{"compound": "GdGa3O6", "space_group": "R3, No. 146", "system": "uniaxial [0001] strain of -1.2%", "method": "DFT-PBEsol", "mean lateral strain ε_lat [%]": 0.270}
{"compound": "delafossite AgInO2", "space_group": "R-3m", "system": "-1.2% uniaxial strain along [1-100]", "method": "DFT-HSE06", "mean lateral strain ε_lat [%]": 0.305}
{"compound": "Ag2CdSiSe4", "space_group": "I-42m, No. 121", "system": "uniaxial [001] strain of -1%", "method": "DFT-HSE06", "mean lateral strain ε_lat [%]": 0.393}
{"compound": "TiSi3C4", "space_group": "P3m1, No. 156", "system": "uniaxial [0001] strain of +2.4%", "method": "DFT-r2SCAN", "mean lateral strain ε_lat [%]": -0.312}
{"compound": "Hf2CrMn3", "space_group": "R-3m", "system": "+1.5% uniaxial strain along [1-100]", "method": "DFT-r2SCAN", "remark": "doubtful", "mean lateral strain ε_lat [%]": -0.090}
{"compound": "ordered GaP0.5Sb0.5", "space_group": "P3m1, No. 156", "system": "uniaxial [1-100] strain of -0.5%", "method": "DFT-r2SCAN", "mean lateral strain ε_lat [%]": 0.106}
{"compound": "Mg2SiO4", "space_group": "P-3m1, No. 164", "system": "uniaxial [1-100] strain of +1.2%", "method": "DFT-r2SCAN", "mean lateral strain ε_lat [%]": -0.307}
{"compound": "AlB2-type YSi2", "system": "uniaxial [0001] strain of -0.8%", "method": "DFT-r2SCAN", "mean lateral strain ε_lat [%]": 0.158}
{"compound": "HgZn3Se2Te2", "space_group": "P3m1", "system": "+3% uniaxial strain along [11-20]", "method": "DFT-r2SCAN", "mean lateral strain ε_lat [%]": -0.898}
{"compound": "ordered Ga0.875Al0.125S", "space_group": "P3m1, No. 156", "system": "uniaxial [11-20] strain of +0.5%", "method": "r2SCAN+D3(BJ)", "mean lateral strain ε_lat [%]": -0.114}
{"compound": "ZrTi2Se6", "space_group": "P-3m1, No. 164", "system": "uniaxial [1-100] strain of -3.6%", "method": "r2SCAN+D3(BJ)", "mean lateral strain ε_lat [%]": 0.823}
{"compound": "chalcopyrite ZnSnAs2", "space_group": "I-42d, No. 122", "system": "uniaxial [001] strain of -2.4%", "method": "DFT-HSE06", "mean lateral strain ε_lat [%]": 0.804}
{"compound": "MgZn4SSe4", "space_group": "I-4m2, No. 119", "system": "uniaxial [001] strain of -2%", "method": "DFT-HSE06", "mean lateral strain ε_lat [%]": 0.761}
{"compound": "MgHg3ZnTe5", "space_group": "R3m, No. 160", "system": "uniaxial [11-20] strain of +1.2%", "method": "DFT-r2SCAN", "mean lateral strain ε_lat [%]": -0.397}
{"compound": "Cd5SSe3Te", "space_group": "R3m, No. 160", "system": "uniaxial [11-20] strain of +2.4%", "method": "DFT-r2SCAN", "mean lateral strain ε_lat [%]": -0.862}
{"compound": "TiNbO4", "space_group": "I-4m2, No. 119", "system": "uniaxial [001] strain of -2%", "method": "DFT-PBEsol", "mean lateral strain ε_lat [%]": 0.482}
{"compound": "wurtzite InP", "space_group": "P63mc, No. 186", "system": "uniaxial [11-20] strain of -1.6%", "method": "DFT-HSE06", "mean lateral strain ε_lat [%]": 0.422}
{"compound": "BeZn3S4", "space_group": "R3m, No. 160", "system": "uniaxial [1-100] strain of +0.8%", "method": "DFT-r2SCAN", "mean lateral strain ε_lat [%]": -0.221}
{"compound": "tetragonal perovskite SrRuO3", "space_group": "I4/mcm, No. 140", "system": "uniaxial [001] strain of +2%", "method": "DFT-r2SCAN", "mean lateral strain ε_lat [%]": -0.601}
{"compound": "NiCu2", "space_group": "I4/mmm, No. 139", "system": "uniaxial [110] strain of -0.8%", "method": "DFT-r2SCAN", "mean lateral strain ε_lat [%]": 0.338}
{"compound": "KMg4SbBi2", "space_group": "P4/mmm, No. 123", "system": "uniaxial [001] strain of +2.4%", "method": "DFT-HSE06", "mean lateral strain ε_lat [%]": -0.251}
{"compound": "In3NAsSb", "space_group": "P3m1, No. 156", "system": "uniaxial [1-100] strain of +1%", "method": "DFT-r2SCAN", "mean lateral strain ε_lat [%]": -0.362}
{"compound": "ordered Mg0.5Zn0.5O", "space_group": "P4/mmm, No. 123", "system": "uniaxial [110] strain of +1%", "method": "DFT-r2SCAN", "mean lateral strain ε_lat [%]": -0.300}
{"compound": "AlB2-type HfB2", "space_group": "P6/mmm, No. 191", "system": "uniaxial [11-20] strain of -1.5%", "method": "DFT-r2SCAN", "mean lateral strain ε_lat [%]": 0.233}